DFT results

hybrid DFT (HSE06) run on barium gallium bismuth oxide (Ba₂GaBiO₆) in No. 225 finished: V/N = 13.7 Å^3/atom